First-principles data

Calculations on NaTbSi2O6 (#14) with DFT-r2SCAN yield a Tb 5d orbital occupancy per atom of 1.2, a mean energy of the filled terbium 5d states measured from the valence band edge of -2.42 eV, a Si 3p orbital occupancy per atom of 0.9, a mean energy of the filled silicon 3p states measured from the valence band edge of -3.92 eV, an O 2p orbital occupancy per atom of 5.1 and a mean energy of the filled oxygen 2p states measured from the valence band edge of -2.10 eV.